Computed values

A surface Mg atom (bonded to 5 O, and to Cl of the adsorbate; 0.3 Å above the adsorbate-free surface's top heavy atom) beside reacted SiMe3Cl (split into C3H9Si (on O) and Cl (on Mg)) on clean MgO(100) (surface concentration Γ = 0.71 nm⁻²) was studied in PBEsol ΔSCF on r2SCAN+rVV10 geometries (remark: its lab check passed, but had no case like this; its calibration, in a metal, may not carry over; other products may be lower), where its magnesium 2p3/2 ionisation energy referred to the adsorbate-free surface's vacuum level after calibration against a single measured line equals 53.27 eV.